DFT results

[r2SCAN+rVV10] α-cristobalite SiO₂(101) slab with single (Q3) silanols at a coverage of 4.9 nm⁻², Te atom (in C3H9ClSbSiTe; bonded to Si and Sb) of the adsorbed product of the step O-SbCl2* + Te(SiMe3)2 → O-SbCl(Te(SiMe3))* + SiMe3Cl (earlier: SbCl3 binds at O-H and loses Cl as HCl), coverage 0.61 per nm² (remark: the product may have lower forms): bond length Te-Si = 2.56 Å, bond length Te-Sb = 2.80 Å, height above the adsorbate-free surface's top heavy atom = 2.4 Å